{"compound": "protolytic ligand substitution of NbBr5(g) with CH3CH(CH3)OH(g) that produces Nb(CH3CH(CH3)O)Br4(g) and releases HBr(g)", "method": "ωB97M-V//ωB97X-D3(BJ)", "remark": "this method missed its lab check on transition metals' reaction enthalpies", "molar reaction enthalpy Δ_rH at T = 298 K [kJ/mol]": -55.0, "reaction free energy ΔG at 100 °C and 1 bar [kJ/mol]": -46.8, "reaction free energy ΔG at 200 °C and 1 bar [kJ/mol]": -44.0, "reaction free energy ΔG at 300 °C and 1 bar [kJ/mol]": -41.0, "reaction free energy ΔG at 400 °C and 1 bar [kJ/mol]": -38.1}
{"compound": "amorphous In-Ga mixed oxide with a molar In-to-Ga ratio of 1:1", "system": "O atom (of a hydroxyl; neighbours Ga at 1.89 Å (which has 4 O), In at 2.16 Å (5 O), In at 2.61 Å (6 O); H at 1.040 Å; 1.04 Å from the defect) at interstitial H (charge +1; as a hydroxyl; nearest metals Ga at 2.4 Å, Ga at 2.7 Å, In at 2.8 Å, In at 2.8 Å and In at 2.8 Å)", "method": "LAK with a full core hole on r2SCAN geometries", "remark": "such values missed their lab check; a learned potential made the glass", "ΔE_onset (O K-edge XAS, relative to the same atom without the defect) [eV]": 1.76, "O K-edge NEXAFS centroid shift referenced to the same atom without the defect [eV]": 1.27}
{"compound": "amorphous 10:1:1 indium-gallium-zinc oxide", "system": "H atom (neighbours In at 1.74 Å (which has 4 O), In at 1.96 Å (6 O); nearest O at 2.51 and 2.53 Å) at interstitial H (charge -1; as H on metal; nearest metals In at 1.7 Å, In at 2.0 Å, In at 3.1 Å, In at 3.5 Å and Ga at 3.7 Å)", "method": "HSE06 on r2SCAN geometries", "remark": "such values missed their lab check, which had only other elements; a learned potential made the glass; usually not the lowest form at this charge", "²H quadrupole coupling C_Q (eQV_zz/h) [MHz]": 0.087, "EFG asymmetry parameter η": 0.12}
{"compound": "reaction Ir(Me-amd)(CO)2* → Ir(Me-amd)(CO)* + CO* on Ir(111) precovered with 5.0 C2H5 per nm²", "system": "1.61 nm² cell, Me-amd: N,N'-dimethylacetamidinate", "method": "rev-vdW-DF2", "remark": "this method missed its lab check on clean surfaces' barriers", "activation energy (E_a) relative to the adsorbed reactant state [eV]": 0.32, "apparent activation barrier, referenced to the gas-phase reactant [eV]": -0.99, "transition-state energy relative to that on the clean surface, both referenced to the gas phase [eV]": 2.33}
{"compound": "gaseous AlMe(hfac)", "system": "name: (hexafluoroacetylacetonato)(methyl)aluminium", "method": "G0W0@ωB97X-D3(BJ)//ωB97X-D3(BJ)", "remark": "not checked against measurements", "ionization energy of occupied level 25, counted from the highest, degenerate levels grouped [eV]": 21.0, "ionization energy of occupied level 26, counted from the highest, degenerate levels grouped [eV]": 21.9, "ionization energy of occupied level 27, counted from the highest, degenerate levels grouped [eV]": 23.3, "ionization energy of occupied level 28, counted from the highest, degenerate levels grouped [eV]": 23.6, "ionization energy of occupied level 29, counted from the highest, degenerate levels grouped [eV]": 24.6, "ionization energy of occupied level 30, counted from the highest, degenerate levels grouped [eV]": 25.7}
{"compound": "cubic diamond (C)", "system": "O_C-O_C associate, charge -2, C2h symmetry, atom: the other of the defect's two O, with 2 C as neighbours", "method": "r²SCAN", "C-O-C angle [°]": 129}
{"compound": "aqueous oxidation of the Si-H bond of Si-H on the dimer of a nine-atom cage cut from Si(100) and capped with H (a cluster model of silicon) by H2SO5", "system": "3 additional explicit water molecules, 1 M preassociated etchant, single-step oxidation", "method": "ωB97M-V/C-PCM//B3LYP-D4", "remark": "this method missed its lab check; B3LYP-D4 and ωB97M-V disagree, so the saddle may be misplaced; probably too high, as this functional overestimates saddles with a long O-O bond", "ΔG‡ at 25 °C (maximum rise in G from the reactants or any prior minimum) [kJ/mol]": 146.1, "log10(k_Eyring/s⁻¹) per bond at 25 °C with 1 mol/L pre-associated etchant": -12.8}
{"compound": "In(OH)2(H2O)-PH2 + H2O2 reaction in water (In–P bond oxidation, cluster model of InP)", "system": "oxidation via a stepwise pathway, no additional explicit solvent water, etchant at 1 M", "method": "ωB97M-V/SMD//B3LYP-D4", "remark": "this method missed its lab check; B3LYP-D4 and ωB97M-V disagree, so the saddle may be misplaced; probably too high, as this functional overestimates saddles with a long O-O bond; the metal has fewer neighbors than in many solids, so may react far more easily than its film; the metal may hold too few waters; ωB97M-V's barriers on metals are below measured ones", "gas-phase electronic contribution to ΔG‡ at 25 °C [kJ/mol]": 43.3, "continuum solvation contribution to the Gibbs energy of activation at 25 °C [kJ/mol]": 45.9, "zero-point energy contribution to the Gibbs free energy of activation at 25 °C [kJ/mol]": -2.3, "thermal enthalpy term in the activation free energy at 25 °C [kJ/mol]": -2.1, "contribution of the entropy of activation to ΔG‡ at 25 °C (−TΔS‡) [kJ/mol]": 44.7}
{"compound": "gas-phase dissociative ionization e⁻ + Si(GeH3)(NMe2)3 → Si(NMe2)3 + GeH3⁺ + 2 e⁻", "method": "ωB97M-V//ωB97X-D3(BJ)", "remark": "not checked against measurements", "thermochemical onset at 0 K [eV]": 11.15}
{"compound": "amorphous In-Ga oxide (In:Ga = 2:1)", "system": "O atom (bonded to 3 In and 1 Ga at 1.94 to 2.27 Å), defect-free, quenched sample 3", "method": "r2SCAN with semicore states", "remark": "such values missed their lab check; a learned potential made the glass; the sign means little, as η is near 1", "¹⁷O NMR quadrupolar coupling parameter C_Q [MHz]": 2.00}
{"compound": "N2O* → NO* + N* on Rh(111) precovered with 3.0 PF3/nm²", "system": "slab cell with a surface area of 1.01 nm²", "method": "RPBE//rev-vdW-DF2", "remark": "not checked against measurements", "reaction energy for separately adsorbed reactants and products [eV]": -1.33}
{"compound": "yttrium aluminum garnet (Y3Al5O12)", "system": "Sr_Al center, 16a site, CN = 6 (O), d_avg = 1.92 Å", "method": "r²SCAN", "d_NN(Sr–O) at q = +1 [Å]": 2.31, "Δr(Sr) from the lattice site, q = +1 [Å]": 0.29, "d_NN(Sr–O) at q = 0 [Å]": 2.30, "Δr(Sr) from the lattice site, q = 0 [Å]": 0.15, "d_NN(Sr–O) at q = -1 [Å]": 2.31, "Δr(Sr) from the lattice site, q = -1 [Å]": 0.00}
{"compound": "reaction Ni(Me-amd)2* + H* → Ni(Me-amd)* + HMe-amd* on Al-terminated NiAl(100)", "system": "HMe-amd: N,N'-dimethylacetamidine, Me-amd: N,N'-dimethylacetamidinate", "method": "RPBE//rev-vdW-DF2", "remark": "this method puts whole depositions too far uphill", "reaction energy for separately adsorbed reactants and products [eV]": -0.70}
{"compound": "Ga1 In1 O4 Zn1", "space_group": "P2/m, monoclinic", "system": "W_In-Vac_Ga associate, ordered cation arrangement, at the In site with 6 O nearest neighbours, mean distance 2.19 Å, net magnetization 1 μB in charge state +1 and 0 μB in charge state 0, metastable structure in charge state +1", "method": "HSE06 + one-dimensional multiphonon theory", "remark": "the same atoms are lower as another defect; the carrier changes its orbital on the way; other routes probably dominate; such values missed their lab check badly, and real capture can be far faster", "electron-capture cross section of the +1 charge state at 300 K, direct multiphonon process [cm²]": 1.3e-17, "electron-capture cross section of the +1 charge state at 150 K, direct multiphonon process [cm²]": 2.3e-18, "electron-capture cross section of the +1 charge state at 450 K, direct multiphonon process [cm²]": 3.5e-17, "direct multiphonon electron capture coefficient at 300 K for the defect in charge state +1 [cm³/s]": 2.9e-10, "apparent activation energy for thermally activated electron capture, from σ_n(T) near 300 K, capture at charge +1 [eV]": 0.07}
{"compound": "3C-SiC", "space_group": "F-43m, cubic", "system": "Fe_Si center, 3C polytype, charge 0, spin 2, about C3v symmetry, nucleus: Si with 4 C at 1.88 to 1.90 Å, 3.09 Å from the atom with the most spin, mean of 3 alike", "method": "HSE", "remark": "may be spin-contaminated; the isotropic part lacks core polarization", "Si-29 contact hyperfine constant [MHz]": -8.88, "axial component b of the ²⁹Si hyperfine tensor (A∥ = a + 2b) [MHz]": -0.71}
{"compound": "Nb", "space_group": "Im-3m, cubic", "system": "pure shear stress on the (112) plane in the [11-1] direction", "method": "r²SCAN", "remark": "the structure may change to another form before the highest stress", "length of the most stretched Nb–Nb bond at 4.4% shear strain [Å]": 2.950, "length of the most stretched Nb–Nb bond at 5.2% shear strain [Å]": 2.965, "length of the most stretched Nb–Nb bond at 6.1% shear strain [Å]": 2.980, "length of the most stretched Nb–Nb bond at 7% shear strain [Å]": 3.001, "length of the most stretched Nb–Nb bond at 7.9% shear strain [Å]": 3.008, "length of the most stretched Nb–Nb bond at 8.3% shear strain [Å]": 3.015}
{"compound": "Au_3 on F-terminated TiN(111), F filling every site of the next N layer", "system": "lowest-energy structure found, unreacted with the surface", "method": "RPBE", "remark": "the same calculation in r2SCAN+rVV10 missed its lab check; rests on an intact structure that is metastable against reacting with the surface; an idealized termination", "E_form per atom (vs. bulk metal) [eV]": 1.34, "binding energy per atom relative to free atoms (positive = bound) [eV]": 1.12}
{"compound": "tetragonal P42/nmc Hf0.25Zr0.75O2 with Y substituting 12.5% of the cation sites and charge-compensating vacancies on 3.12% of the O sites", "system": "cell and ions relaxed to zero stress, single Zr21Hf7Y4O62 SQS cell", "method": "HSE06 on r2SCAN+rVV10 geometries", "remark": "not checked against measurements", "calculated E_g (counting any defect levels) [eV]": 5.60}
{"compound": "Si2 Ti1", "space_group": "Cmcm, orthorhombic", "system": "dissolved Nb, Δμ_i ≤ 0 and vacancy E_f ≥ 0 as the only bounds on the rich limits, no limits from other compounds", "method": "optB86b-vdW on r2SCAN geometries", "remark": "the same calculation in r2SCAN missed its lab check; this route is in doubt", "equilibrium activation energy for diffusion by the Ti vacancy mechanism, relative to its most stable site (Ti-rich limit) [eV]": 8.24, "Q (V_Ti mechanism, equilibrium, Si-rich, from the most stable site) [eV]": 6.28}
{"compound": "short-circuited Mo(110)/Pca2_1-Hf0.5Zr0.5O2(001)/Mo(110) heterostructure", "system": "8 cation planes thick, ordered alloy, bcc Mo strained to fit the film, abrupt single-domain model, polarization counted from cubic fluorite, with Nb in place of all the outermost cations and 1/2 O added for each outermost cation at its top interface, at the top electrode", "method": "PBEsol on r2SCAN+rVV10 geometries", "remark": "the same calculation in r2SCAN+rVV10 missed its lab check; includes any change in the interface's bonding", "change in electron Schottky barrier height on polarization reversal (P away from minus toward the electrode) [eV]": 0.31}
{"compound": "aqueous-phase Ge-O bond scission by HF in the SiGe oxide model cluster Ge(OH)F2-OSiH3", "system": "microsolvated by 3 extra waters, 1 mol/L etchant, associative route, not the most favorable path found", "method": "ωB97M-V/SMD//B3LYP-D4", "remark": "this method missed its lab check", "ΔG‡ at 25 °C (maximum rise in G from the reactants or any prior minimum) [kJ/mol]": 49.6}
{"compound": "Ni3Si", "space_group": "Pm-3m", "system": "Cd migration by the vacancy mechanism, on Ni's site, paired with a vacancy of Ni, rich limits set by the pure elements or spontaneous vacancies, ignoring other compounds", "method": "optB86b-vdW on r2SCAN geometries", "remark": "the same calculation in r2SCAN missed its lab check; an upper bound; diffusion in real samples may be far faster", "E_a for diffusion, equilibrium c_v, Ni-rich [eV]": 2.28, "E_a for diffusion, equilibrium c_v, Si-rich [eV]": 1.67}
{"compound": "clean (001) face of HfO2 in the monoclinic phase", "system": "Ga atom (bonded to 3 C, and to O of the surface) of intact adsorbed GaEt3, areal coverage of 0.95 per square nanometer", "method": "HSE06 ΔSCF on r2SCAN+rVV10 geometries", "remark": "not checked against measurements; the surface is metastable, as it has a lower form", "core-electron binding-energy shift, Ga 2p3/2, relative to Ga bonded to 3 C in GaEt3 gas [eV]": -0.87}
{"compound": "clean (100)-oriented MgO surface", "system": "C atom (bonded to 3 H and C; one of 4 alike) of intact adsorbed SiH2(NEt2)2, areal coverage of 0.57 per square nanometer", "method": "r2SCAN ΔSCF on r2SCAN+rVV10 geometries", "remark": "its lab check passed, but had no case like this", "C 1s binding energy (referenced to the vacuum level of the adsorbate-free surface, calibrated to one measured line) [eV]": 289.49}
{"compound": "a-SiOCN (11 at.% H, Si40O40N18C10H14 supercell)", "system": "reaction Si-N + CH3OH → Si-OCH3 + H-N of one molecule with one Si-N bond, attack at Si bearing 2 O and 2 N, on one 1.75 Å bond picked for its low-lying product, the leaving N shared by 3 Si at 125° and 126° to the bond", "method": "rev-vdW-DF2 on r2SCAN+rVV10 geometries", "remark": "not checked against measurements; the glass is a bond-switching model", "encounter complex energy relative to the infinitely separated molecule and glass [eV]": -0.77}
{"compound": "the reaction Si3H8* → SiH3SiHSiH3* + H* on Si-terminated tetragonal MoSi2(112) precovered with 5.6 I per nm²", "system": "1.24 nm² cell", "method": "harmonic transition-state theory on RPBE//rev-vdW-DF2", "remark": "the surface itself rearranges; the barrier may be far too high, as the path may not begin at the reactant's lowest pose; the layer rearranges into a higher form than its reference, and a lower one may exist; the search may have missed a lower arrangement of the layer; the reactant is unbound in this method, so this means little", "log10 of the rate constant of the forward reaction in s⁻¹ at 200 °C": -10.9, "log10 of the rate constant of the forward reaction in s⁻¹ at 300 °C": -6.9, "log10 of the rate constant of the forward reaction in s⁻¹ at 400 °C": -4.1}
{"compound": "(2×1)-reconstructed Si0.5Ge0.5(100) surface with each dimer atom terminated by one hydrogen atom", "system": "etch step (*Ge)(*Si)(*SiH)Ge(OH) + H2O(g) + H2O(g) → (*Ge)(*SiH)Ge(OH)2 + *SiH + H2O(g) (H2O breaking the Ge-Si back bond, with a second H2O as the proton's relay), initial d(Ge–O) = 1.81 Å, d(Ge–Si) = 2.40 and 2.48 Å, d(Ge–Ge) = 2.45 Å at the reacting Ge, cleaved bond 2.40 Å, cell area 1.22 nm²", "method": "HSE06-D3(BJ)//r2SCAN+rVV10", "remark": "r2SCAN+rVV10 missed its lab check on barriers; one random arrangement of the alloy", "activation barrier relative to the adsorbed reactants [eV]": 2.18, "TS energy relative to isolated reactants [eV]": 1.27, "transition-state energy relative to the adsorbed products [eV]": 1.30}
{"compound": "hydroxylated monoclinic ZrO2(-111) with 4.5 bridging OH per nm²", "system": "ordered monolayer of the silanetriol C12H28O3Si (O-H* + R-Si(OH)3 → O-Si(OH)2R* + H2O, R = dodecyl), coverage 2.25 molecules nm⁻², 1 per surface cell", "method": "BEEF-vdW on rev-vdW-DF2 geometries", "remark": "not checked against measurements; the silanes aren't cross-linked; protons moved, so the layer isn't quite the equation's product; includes a rearrangement of the surface", "SAM formation energy per molecule vs the unfunctionalized surface and gas-phase precursor (negative if exothermic) [eV]": -1.86}
{"compound": "the reactant complex of the gas-phase protolysis ScCp3 + CH3OH → Sc(CH3O)Cp2 + CpH", "system": "singlet", "method": "ωB97M-V//ωB97X-D3(BJ)", "remark": "not checked against measurements", "relative enthalpy at 298 K (vs. separated reactants) [kJ/mol]": -58.8}
{"compound": "Ta", "space_group": "P4_2/mnm, tetragonal", "system": "Be diffusing interstitially", "method": "PBEsol on r2SCAN geometries", "remark": "not checked against measurements; activation energies built on it missed their lab check", "E_m (3D) [eV]": 0.89}
{"compound": "amorphous gallium zinc oxide (Ga:Zn = 1:5 in atomic ratio) with interstitial hydrogen", "method": "HSE06 (relaxed in HSE06) + transition-state theory with r2SCAN prefactors", "remark": "a learned potential made the glass; the activation energy is too high, to judge by measurements", "standard deviation over samples of E_a for defect diffusion, charge state +1, T from 100 to 400 °C [eV]": 0.22}
{"compound": "homogeneous gas reaction in which HfF4 and BBr3 swap ligands to yield HfBrF3 and BBr2F", "method": "ωB97X-D3(BJ)", "ΔS‡ (298 K, 1 bar, singlet path, relative to separated reactants) [J/(mol K)]": -151.4, "ZPE(TS) − ZPE(reactants), singlet path, reactants at infinite separation [kJ/mol]": 0.7}